r2SCAN on HSE06 geometries run on wurtzite AlN, magnesium-yttrium pair (Mg_Al–Y_Al), charge 0, spin 1/2, about Cs symmetry, nucleus: N with 4 Al at 1.85 to 1.91 Å, 2.8 Å from the atom with the most spin, mean of 2 alike (remark: in a test radical the isotropic part was over 25% off the all-electron value) finished: isotropic ¹⁴N hyperfine coupling a = 2.97 MHz, axial ¹⁴N hyperfine coupling b (A∥ = a + 2b) = 2.72 MHz
hybrid DFT (HSE06) run on BN in No. 216, silicon-vacancy pair (Si_B–V_B), charge -1, spin 1/2, about Cs symmetry, nucleus: N with 3 B at 1.47 to 1.48 Å, 2.8 Å from the atom with the most spin, mean of 2 alike finished: isotropic ¹⁴N hyperfine coupling a = 5.32 MHz, axial ¹⁴N hyperfine coupling b (A∥ = a + 2b) = 2.27 MHz, quadrupole coupling eQVzz/h of ¹⁴N = -3.05 MHz, field-gradient asymmetry η = 0.06, net spin on the atom (in its Voronoi cell) = 0.038 electrons, net s spin on the atom (in its PAW sphere) = 0.002 electrons
hybrid DFT (HSE06) run on wurtzite GaN in No. 186, boron-manganese pair (B_Ga–Mn_Ga), charge +2, spin 1, about Cs symmetry, nucleus: N with 1 Mn at 1.69 Å and 2 Ga at 2.00 Å, 1.69 Å from the atom with the most spin finished: isotropic ¹⁴N hyperfine coupling a = -4.07 MHz, axial ¹⁴N hyperfine coupling b (A∥ = a + 2b) = -1.89 MHz, quadrupole coupling eQVzz/h of ¹⁴N = 0.90 MHz, field-gradient asymmetry η = 0.03, net spin on the atom (in its Voronoi cell) = -0.087 electrons, net s spin on the atom (in its PAW sphere) = -0.005 electrons